Formula	Case	Functional	Remark	Result
O at the Σ5 (001) twist boundary in body-centred cubic Mo	one segregated atom for every 0.99 nm² of boundary	r2SCAN	only its sign was checked against measurements	solute-induced change in the work of separation per solute atom in the Rice-Wang model, solute staying where cleavage leaves it (negative = embrittling) -1.01 eV; W_sep(segregated) − W_sep(clean), as-cleaved solute position -0.16 J m-2
fcc Cu Σ27(115)[1-10] symmetric tilt grain boundary with a solute S atom	one segregated atom for every 1.00 nm² of boundary	PBEsol	only its sign in r2SCAN was checked against measurements; the fracture surfaces are metastable	Rice-Wang embrittlement energy per solute atom, signed negative for embrittlers and positive for cohesion enhancers, solute at its lowest-energy site on either fracture surface -2.22 eV